Simulation summary

* ordered PdIn$_{0.5}$Ga$_{0.5}$(10$\bar{1}$0) surface (P6$_{3}$/mmc, #194), slab thickness = 10.8 Å: GGA-PBEsol surface energy σ 1.71 J/m^2
* Y3ScIr4 (P4/mmm): BEEF-vdW N(E) within ~0.4 eV of E$_{F}$ 0.409 states/eV per atom
* Sn$_{5}$Ge$_{5}$Si$_{2}$ (Cm, #8), neutral silicon on the germanium site (Si$_{Ge}$) (next to 2 Ge and 2 Sn), 36-atom simulation cell: HSEsol N(E) within ~0.4 eV of E$_{F}$ 0.036 states/eV per atom
* Pd3Ge4 (R-3m), (11-20) surface, 9.8 Å film: r2SCAN meta-GGA electron work function 4.68 eV
* ordered NbAs$_{0.375}$P$_{0.625}$ (Pmm2, #25): HSEsol N(E) within ~0.4 eV of E$_{F}$ 0.164 states/eV per atom
* CsSrBiBr$_{6}$(11$\bar{2}$0) surface (P312, #149), slab thickness = 11.5 Å: HSE06 hybrid DFT theoretical E$_{g}$ (direct) 3.743 eV
* KNi$_{2}$Sb$_{2}$P$_{2}$ (Immm, #71): r2SCAN meta-GGA N(E) within ~0.2 eV of E$_{F}$ 0.409 states/eV per atom
* ordered W$_{0.25}$Mo$_{0.75}$S$_{1.5}$Se$_{0.5}$ (Imm2, #44), neutral sulfur on the selenium site (S$_{Se}$), 24-atom simulation cell: mTASK theoretical largest energy gap near the Fermi level 0.957 eV, theoretical ε(lowest unoccupied) − ε(highest occupied) 0.957 eV
* MoAl$_{4}$(100) surface (I4/m, #87), slab thickness = 9.8 Å: HISS electron work function 4.71 eV
* Ti3Mo2 (R-3m), (0001) surface, 13.7 Å film: EAM (force field) surface energy σ 1.80 J/m^2
* ordered Ga$_{0.2}$Al$_{0.8}$P$_{0.8}$As$_{0.2}$(100) surface (Imm2, #44), slab thickness = 7.8 Å: GGA-PBEsol VBM depth below vacuum 5.60 eV
* Hf$_{2}$PtAl$_{2}$ (P4/mbm, #127), gallium substitutional on aluminum (Ga$_{Al}$), 1 of 16 replaced: OFR2 (remark: doubtful: it includes the strain energy of another functional's geometry) substitution energy -0.12 eV